Simulation summary

Formula  System  Theory  Remark  Result
low-density amorphous InGaZnO$_{4}$ (5.24 g/cm³)  O atom (bonded to 2 In and 1 Ga; 3.35 Å from the defect) at an O vacancy (charge 0; the missing O was bonded to 1 In, 1 Ga and 1 Zn; nearest metals Ga at 1.5 Å, Zn at 1.7 Å, In at 2.3 Å, Zn at 3.0 Å and Zn at 3.2 Å)  r²SCAN  such values missed their lab check; a learned potential made the glass; the structure isn't a minimum in HSE06  ¹⁷O quadrupole coupling constant (C_Q) 3.20 MHz; asymmetry parameter of the nuclear quadrupole interaction 0.15
amorphous 2:3:1 indium-gallium-zinc oxide  O atom (bonded to 3 In and 1 Ga at 1.94 to 2.33 Å), non-defective cell, melt-quench realization 2  LAK on r²SCAN geometries  such values missed their lab check; a learned potential made the glass; the sign means little, as η is near 1  ¹⁷O quadrupole coupling constant (C_Q) -1.94 MHz
amorphous 2:1:2 indium-gallium-zinc oxide  O atom (bonded to 4 In at 2.10 to 2.28 Å), non-defective cell, melt-quench realization 2  LAK on r²SCAN geometries  such values missed their lab check; a learned potential made the glass  ¹⁷O quadrupole coupling constant (C_Q) -0.80 MHz
amorphous In-Ga-Zn oxide (In:Ga:Zn = 1:3:2)  O atom (bonded to 2 Ga and 1 Zn; 2.88 Å from the defect) at an O vacancy holding one H (charge +1; as H on metal; the missing O was bonded to 3 Ga; nearest metals Ga at 1.7 Å, Ga at 2.0 Å, Ga at 2.2 Å, Ga at 3.5 Å and Ga at 3.5 Å)  r²SCAN  such values missed their lab check; a learned potential made the glass  ¹⁷O quadrupole coupling constant (C_Q) 4.94 MHz; asymmetry parameter of the nuclear quadrupole interaction 0.67
amorphous indium zinc oxide with an atomic In:Zn ratio of 1:5  O atom (bonded to 4 Zn; 3.77 Å from the defect) at interstitial H (charge +1; as a hydroxyl; nearest metals Zn at 2.3 Å, Zn at 2.4 Å, Zn at 2.4 Å, Zn at 2.5 Å and Zn at 2.9 Å)  LAK on r²SCAN geometries  such values missed their lab check; a learned potential made the glass; includes a lasting rearrangement of the glass  ¹⁷O quadrupole coupling constant (C_Q) 3.24 MHz
amorphous 2:1:1 indium-gallium-zinc oxide  O atom (bonded to 2 In and 2 Zn at 1.91 to 2.28 Å), non-defective cell, melt-quench realization 1  LAK on r²SCAN geometries  such values missed their lab check; a learned potential made the glass; the sign means little, as η is near 1  ¹⁷O quadrupole coupling constant (C_Q) 2.15 MHz
amorphous In-Zn oxide (In:Zn = 1:2)  O atom (bonded to 1 In and 3 Zn; 3.21 Å from the defect) at an O vacancy holding one H (charge -1; as H on metal; the missing O was bonded to 1 In and 2 Zn; nearest metals Zn at 1.8 Å, Zn at 2.0 Å, In at 2.2 Å, In at 3.2 Å and Zn at 3.3 Å)  r²SCAN  such values missed their lab check; a learned potential made the glass; it may ionize in a larger cell; metals trap two of the electrons, and in HSE06 such forms are almost never as stable as charge +1  ¹⁷O quadrupole coupling constant (C_Q) -2.48 MHz; asymmetry parameter of the nuclear quadrupole interaction 0.44
amorphous indium zinc oxide with an atomic In:Zn ratio of 1:1  O atom (bonded to 4 In; 2.72 Å from the defect) at an O vacancy (charge +2; the missing O was bonded to 4 In; nearest metals In at 2.1 Å, In at 2.3 Å, In at 2.3 Å, In at 2.6 Å and Zn at 3.0 Å)  HSE06 on r²SCAN geometries  such values missed their lab check; a learned potential made the glass  ¹⁷O quadrupole coupling constant (C_Q) 2.21 MHz
amorphous Ga2O3  O atom (bonded to 3 Ga; 3.57 Å from the defect) at interstitial H (charge -1; as H on metal; nearest metals Ga at 1.5 Å, Ga at 2.3 Å, Ga at 3.0 Å, Ga at 3.4 Å and Ga at 3.5 Å)  HSE06 on r²SCAN geometries  such values missed their lab check; a learned potential made the glass; usually not the lowest form at this charge; includes a lasting rearrangement of the glass  ¹⁷O quadrupole coupling constant (C_Q) 5.53 MHz
amorphous 4:2:3 indium-gallium-zinc oxide  O atom (bonded to 2 In, 1 Ga and 1 Zn; 3.44 Å from the defect) at interstitial H (charge +1; as a hydroxyl; nearest metals In at 2.6 Å, In at 2.7 Å, Zn at 2.9 Å, In at 3.2 Å and In at 3.3 Å)  HSE06 on r²SCAN geometries  such values missed their lab check; a learned potential made the glass; the sign means little, as η is near 1  ¹⁷O quadrupole coupling constant (C_Q) -2.08 MHz
amorphous In-Ga oxide (In:Ga = 1:2)  O atom (bonded to 1 In and 3 Ga; 3.96 Å from the defect) at interstitial H (charge +1; as a hydroxyl; nearest metals Ga at 2.4 Å, Ga at 2.5 Å, In at 2.6 Å, In at 2.9 Å and In at 3.1 Å)  HSE06 on r²SCAN geometries  such values missed their lab check; a learned potential made the glass  ¹⁷O quadrupole coupling constant (C_Q) 4.93 MHz
amorphous 3:1:2 indium-gallium-zinc oxide  O atom (bonded to 3 In at 2.03 to 2.14 Å), non-defective cell, melt-quench realization 6  r²SCAN with semicore states  such values missed their lab check; a learned potential made the glass  ¹⁷O quadrupole coupling constant (C_Q) 5.06 MHz
amorphous indium gallium oxide with an atomic In:Ga ratio of 1:5  O atom (bonded to 3 Ga at 1.81 to 1.95 Å), non-defective cell, melt-quench realization 2  r²SCAN with semicore states  such values missed their lab check; a learned potential made the glass  ¹⁷O quadrupole coupling constant (C_Q) 6.22 MHz
amorphous 2:2:1 indium-gallium-zinc oxide  O atom (bonded to 2 In and 1 Zn at 1.95 to 2.15 Å), non-defective cell, melt-quench realization 7  r²SCAN with semicore states  such values missed their lab check; a learned potential made the glass  ¹⁷O quadrupole coupling constant (C_Q) 6.25 MHz
amorphous In-Ga-Zn oxide (In:Ga:Zn = 1:1:2)  O atom (bonded to 2 In, 1 Ga and 1 Zn; to 2 In and 1 Ga without the defect; 2.84 Å from the defect) at an O vacancy holding two H (charge 0; as two H on metals; the missing O was bonded to 2 In and 2 Zn; nearest metals Zn at 1.8 Å, In at 2.2 Å, In at 2.4 Å, Zn at 3.0 Å and Ga at 3.4 Å)  HSE06 on r²SCAN geometries  such values missed their lab check; a learned potential made the glass  ¹⁷O quadrupole coupling constant (C_Q) -1.92 MHz